{"formula": "NbPdCu4", "sg": "F-43m", "case": "neutral Cu_Pd center, 24-atom cell, from the pure elements", "xc": "PET-MAD-S 1.6 (machine-learned potential)", "formation energy [eV]": 1.3}
{"formula": "YGaO3", "sg": "C2/c", "case": "neutral Ga_Y center (site 1 of 2), 40-atom cell, from the pure elements", "xc": "r2SCAN meta-GGA", "formation energy [eV]": 5.0}